DFT results

Within Boltzmann equation in PET-MAD, on a structure that the potential relaxed and DFT didn't, GaInO3 (space group R3m, No. 160) (temperature: 300) is found to have a coherence (tunnelling) conductivity normalised to total κ_L at room temperature (BTE, MLIP force constants) of 1.09 %, a four-phonon scattering fraction for heat-carrying phonons at room temperature (BTE, MLIP) of 3.0 %, a cutoff MFP giving half of the total lattice thermal conductivity at room temperature by the BTE with a machine-learned force field of 64.2 nm, a 300 K lattice thermal conductivity (LTC) along a from the Peierls–Boltzmann equation using a machine-learned potential of 21.99 W m-1 K-1, a lattice thermal conductivity κ_b at room temperature from BTE calculations with an ML potential of 21.99 W m-1 K-1 and a lattice thermal conductivity κ_L in the c direction at room temperature from the phonon BTE with a machine learning interatomic potential of 19.92 W m-1 K-1.